{"formula": "In8As7P", "sg": "F-43m", "xc": "HSE06+D3", "computed electronic band gap E_g with SOC included [eV]": 0.59, "mass density [g/cm3]": 5.67, "decomposition energy (negative if stable) [meV per atom]": 3}
{"formula": "Ag8Zn16B8O31Te", "sg": "Cm", "xc": "r2SCANh", "computed electronic band gap E_g with SOC included [eV]": 1.20, "mass density [g/cm3]": 6.36, "decomposition energy (negative if stable) [meV per atom]": 181}
{"formula": "Sr11CdV24O72", "sg": "Pm", "xc": "HSE", "computed electronic band gap E_g with SOC included [eV]": 4.24}
{"formula": "Zn6GeSi2Se12", "sg": "I-42m", "xc": "HSE", "computed electronic band gap E_g with SOC included [eV]": 2.73}
{"formula": "SnV16Si7O56", "sg": "R-3", "xc": "HSE", "computed electronic band gap E_g with SOC included [eV]": 3.83}
{"formula": "La16Bi16O47Se", "sg": "P1", "xc": "B3LYP", "computed electronic band gap E_g with SOC included [eV]": 4.00, "mass density [g/cm3]": 6.41, "decomposition energy (negative if stable) [meV per atom]": 97}
{"formula": "Mg40Zn7SnN32", "sg": "Imm2", "xc": "r2SCANh", "computed electronic band gap E_g with SOC included [eV]": 0.84, "mass density [g/cm3]": 3.39, "decomposition energy (negative if stable) [meV per atom]": 134}
{"formula": "Cs16Hg7CdI8Br24", "sg": "Cm", "xc": "HSEsol", "computed electronic band gap E_g with SOC included [eV]": 3.39, "mass density [g/cm3]": 4.57, "decomposition energy (negative if stable) [meV per atom]": 6}
{"formula": "W18Se35S", "sg": "P3m1", "xc": "HSE", "computed electronic band gap E_g with SOC included [eV]": 1.41}
{"formula": "LaLu8Y7O16(O2)8", "sg": "Cm", "xc": "HSE", "computed electronic band gap E_g with SOC included [eV]": 5.73}
{"formula": "Hf24SnSi7O64", "sg": "P-42m", "xc": "HSE", "computed electronic band gap E_g with SOC included [eV]": 6.16}
{"formula": "Ga3Nb12AsO36", "sg": "Cm", "xc": "r2SCANh", "computed electronic band gap E_g with SOC included [eV]": 3.42, "mass density [g/cm3]": 5.12, "decomposition energy (negative if stable) [meV per atom]": 101}
{"formula": "ScGa7N8", "sg": "Cm", "xc": "HSE", "computed electronic band gap E_g with SOC included [eV]": 3.38, "mass density [g/cm3]": 5.70, "decomposition energy (negative if stable) [meV per atom]": 70}
{"formula": "Mg8Ge8As12P3N", "sg": "C2", "xc": "r2SCANh", "computed electronic band gap E_g with SOC included [eV]": 1.58, "mass density [g/cm3]": 4.04, "decomposition energy (negative if stable) [meV per atom]": 65}
{"formula": "Y7GaTa24N48", "sg": "Cm", "xc": "r2SCANh", "computed electronic band gap E_g with SOC included [eV]": 1.41, "mass density [g/cm3]": 10.47, "decomposition energy (negative if stable) [meV per atom]": 86}
{"formula": "Ag8GaRh7S16", "sg": "C2/m", "xc": "r2SCANh", "computed electronic band gap E_g with SOC included [eV]": 1.79, "mass density [g/cm3]": 5.81, "decomposition energy (negative if stable) [meV per atom]": 7}
{"formula": "LaGa28Al3O48", "sg": "P1", "xc": "r2SCANh", "computed electronic band gap E_g with SOC included [eV]": 4.05, "mass density [g/cm3]": 5.80, "decomposition energy (negative if stable) [meV per atom]": 37}
{"formula": "Sr20Au7AlO32", "sg": "I-42m", "xc": "r2SCANh", "computed electronic band gap E_g with SOC included [eV]": 2.75, "mass density [g/cm3]": 6.84, "decomposition energy (negative if stable) [meV per atom]": 31}
{"formula": "InGa3Nb12O36", "sg": "Cm", "xc": "r2SCANh", "computed electronic band gap E_g with SOC included [eV]": 3.90, "mass density [g/cm3]": 5.29, "decomposition energy (negative if stable) [meV per atom]": 88}
{"formula": "Ca8YIn15O32", "sg": "R-3m", "xc": "r2SCANh", "computed electronic band gap E_g with SOC included [eV]": 3.51, "mass density [g/cm3]": 5.50, "decomposition energy (negative if stable) [meV per atom]": 23}
{"formula": "Sr7MgHg8S16", "sg": "P-1", "xc": "HSEsol", "computed electronic band gap E_g with SOC included [eV]": 3.08, "mass density [g/cm3]": 4.95, "decomposition energy (negative if stable) [meV per atom]": 70}
{"formula": "WTe3O12", "sg": "P-1", "xc": "HSE", "computed electronic band gap E_g with SOC included [eV]": 3.60}
{"formula": "Pb7HgTi12O32", "sg": "Cm", "xc": "HSE06+D3", "computed electronic band gap E_g with SOC included [eV]": 2.65, "mass density [g/cm3]": 6.64, "decomposition energy (negative if stable) [meV per atom]": 45}
{"formula": "Mg8Ge7SiAs12P4", "sg": "P1", "xc": "r2SCANh", "computed electronic band gap E_g with SOC included [eV]": 1.98, "mass density [g/cm3]": 3.85, "decomposition energy (negative if stable) [meV per atom]": 15}
{"formula": "Ca8Ta11AsO38", "sg": "P2", "xc": "r2SCANh", "computed electronic band gap E_g with SOC included [eV]": 4.27, "mass density [g/cm3]": 6.37, "decomposition energy (negative if stable) [meV per atom]": 129}
{"formula": "Zn8Se7S", "sg": "F-43m", "xc": "HSE", "computed electronic band gap E_g with SOC included [eV]": 2.34}
{"formula": "CaTi8Sn15O32", "sg": "Cm", "xc": "r2SCANh", "computed electronic band gap E_g with SOC included [eV]": 1.88, "mass density [g/cm3]": 5.29, "decomposition energy (negative if stable) [meV per atom]": 53}
{"formula": "NaAg7Ga8O16", "sg": "C2/m", "xc": "r2SCANh", "computed electronic band gap E_g with SOC included [eV]": 2.04, "mass density [g/cm3]": 6.94, "decomposition energy (negative if stable) [meV per atom]": 33}
{"formula": "Zn8Ta7O24(PO4)", "sg": "Cm", "xc": "r2SCANh", "computed electronic band gap E_g with SOC included [eV]": 5.03, "mass density [g/cm3]": 6.55, "decomposition energy (negative if stable) [meV per atom]": 96}
{"formula": "Mg24CdZn7S32", "sg": "P-43m", "xc": "r2SCANh", "computed electronic band gap E_g with SOC included [eV]": 4.13, "mass density [g/cm3]": 2.57, "decomposition energy (negative if stable) [meV per atom]": 34}
{"formula": "Ta4Nb7AsO28F4", "sg": "Cmm2", "xc": "HSE", "computed electronic band gap E_g with SOC included [eV]": 3.17, "mass density [g/cm3]": 6.28, "decomposition energy (negative if stable) [meV per atom]": 93}
{"formula": "Ga24GeSi7C8N24", "sg": "Cm", "xc": "r2SCANh", "computed electronic band gap E_g with SOC included [eV]": 3.73, "mass density [g/cm3]": 5.60, "decomposition energy (negative if stable) [meV per atom]": 57}